| crystal | symmetry | theory | total magnetic moment per atom [μ_B/atom] |
|---|---|---|---|
| Ba2CaB6O12 | R-3 | r2SCAN | 0.0 |
| TiNiCu | I4mm | r2SCAN | 0.0 |
| Mg7In5 | P4/mmm | r2SCAN | 0.0 |
| Li2TeS3 | P21/c | r2SCAN | 0.0 |
| MnFe4 | Fmmm | r2SCAN | 0.0 |
| CsY2CuSe4 | Cmcm | r2SCAN | 0.0 |
| La2InGa2 | Cmmm | r2SCAN | 0.0 |
| LiFe3Ni12 | Im-3m | r2SCAN | 1.1 |
| BiSb3Se6 | P21/m | r2SCAN+rVV10 | 0.0 |
| α-MnTe | - | r2SCAN | 0.0 |
| Mg3Se2S | Cc | r2SCAN+rVV10 | 0.0 |
| La2Cu2Pb | Cmmm | r2SCAN | 0.0 |